ωB97M-V/SMD//B3LYP-D4 with 12 explicit outer waters and a learned potential's vibrations run on aqueous conversion of [RuO2F(OH)(H2O)] (trigonal bipyramidal, triplet) to [RuOF(OH)3] (trigonal bipyramidal, singlet), reaction balanced with liquid water (remark: not checked against measurements; unsure by about 10 kJ/mol) finished: standard Gibbs energy change at 25 °C = 39.0 kJ/mol
r²SCAN-D4/SMD//B3LYP-D4 with no outer waters run on aqueous conversion of [WO2(C3H2O4)(OH)(H2O)]⁻ (distorted octahedral, singlet, ligand bound by 2 carboxyl O) to [WO2(C3H2O4)(OH)]⁻ (trigonal bipyramidal, singlet, ligand bound by 2 carboxyl O), balanced by liquid water; ligand, in any protonation state: malonate (remark: not checked against measurements) finished: standard Gibbs energy change at 25 °C = 8.2 kJ/mol
LC-ωPBE-D3(BJ)/SMD//B3LYP-D4 with no outer waters run on aqueous conversion of [Sn(NH2OH)(H2O)5]²⁺ (distorted pentagonal pyramidal, singlet, ligand bound by 1 O on N, protonated at amine N) to [Sn(NH2OH)(H2O)4]²⁺ (square pyramidal, singlet, ligand bound by 1 O on N, protonated at amine N), balanced by liquid water; ligand, in any protonation state: hydroxylamine (remark: not checked against measurements) finished: standard Gibbs energy change at 25 °C = -9.9 kJ/mol
PBE0-D3(BJ)/SMD//B3LYP-D4 with no outer waters run on aqueous conversion of [TaO(OH)3(H2O)2] (distorted octahedral, singlet) to [Ta(OH)5(H2O)] (octahedral, singlet), reaction balanced with liquid water (remark: not checked against measurements) finished: standard Gibbs energy change at 25 °C = -4.6 kJ/mol